Task: estimate the RPBE result for Si diffusion along the Σ9 (114)[1-10] STGB in bcc W (remark: the same calculation in r2SCAN missed its lab check).
Answer: diffusion barrier of the Si_WV_W pair along [1-10] 1.92 eV, diffusion barrier of the Si_WV_W pair along [22-1] 2.89 eV and Si interstitial(cy) migration barrier along [1-10] 1.51 eV